DFT results

We ran PBEsol+SOC on the (100) surface of YbMn2Ge2 [I4/mmm] (3.9 Å film) and found that its surface formation energy is 1.70 J m-2.